* M-phase (P21/c) ZrO2 (010) film with 6 layers of metal ions and vacuum on both sides, per face and per 27 Å² cell: 1 O exchanged, each for 2 F: r²SCAN+rVV10 (remark: not checked against measurements) separation of cation layers 1 and 2 (layer 1 outermost, mean of the two faces) 2.617 angstrom, separation of cation layers 2 and 3 (layer 1 outermost, mean of the two faces) 2.628 angstrom, separation of cation layers 3 and 4 (layer 1 outermost, mean of the two faces) 2.614 angstrom
* antipolar o-HfO2 (011) film (Pbca, freestanding, 5 cation layers thick), Miller indices referred to a 10.0 × 5.2 × 5.0 Å cell, clean surface: r²SCAN+rVV10 (remark: not checked against measurements; it may have no barrier to the lower form; only metastable) separation of cation layers 1 and 2 (layer 1 outermost, mean of the two faces) 1.720 angstrom, separation of cation layers 2 and 3 (layer 1 outermost, mean of the two faces) 1.804 angstrom
* a free-standing (011) film of 12 cation layers cut from polar orthorhombic (Pca21) Hf0.5Zr0.5O2, polar axis c, Hf and Zr in alternate planes, with 1 × (F⁻ added on the positive face and O replaced by F on the negative face) per 37 Å² cell: r²SCAN+rVV10 (remark: not checked against measurements) vertical distance from cation layer 1 to cation layer 2, counted from the surface with positive bound charge 1.394 angstrom, vertical distance from cation layer 2 to cation layer 3, counted from the surface with positive bound charge 1.975 angstrom, vertical distance from cation layer 3 to cation layer 4, counted from the surface with positive bound charge 1.729 angstrom, vertical distance from cation layer 4 to cation layer 5, counted from the surface with positive bound charge 1.825 angstrom, vertical distance from cation layer 5 to cation layer 6, counted from the surface with positive bound charge 1.762 angstrom, vertical distance from cation layer 6 to cation layer 7, counted from the surface with positive bound charge 1.803 angstrom